DFT results

- Sr2PtGa3 (P63/mmc): r²SCAN mean atoms-in-molecules (AIM) charge on Sr 1.28 e, mean atoms-in-molecules (AIM) charge on Pt -1.51 e, mean atoms-in-molecules (AIM) charge on Ga -0.35 e
- Ga2SnO4 (Ama2): r²SCAN mean atoms-in-molecules (AIM) charge on Ga 1.94 e, mean atoms-in-molecules (AIM) charge on Sn 1.45 e, mean atoms-in-molecules (AIM) charge on O -1.33 e
- Mg4In3Bi2 (P-1): r2SCAN+rVV10 mean atoms-in-molecules (AIM) charge on Mg 1.39 e, mean atoms-in-molecules (AIM) charge on In -0.81 e, mean atoms-in-molecules (AIM) charge on Bi -1.57 e
- Ti6NbIr5 (Cmmm): r²SCAN mean atoms-in-molecules (AIM) charge on Ti 1.45 e, mean atoms-in-molecules (AIM) charge on Nb -0.08 e, mean atoms-in-molecules (AIM) charge on Ir -1.73 e